Computed values

crystal, symmetry, case, method, theoretical band-gap energy [eV]
InAlB2As4, Pmm2, constrained to the InAlB2P4 lattice, HLE17, 0.60
TlSe-type InGaTe2, -, 4 GPa, hybrid DFT (HSE06), 0.00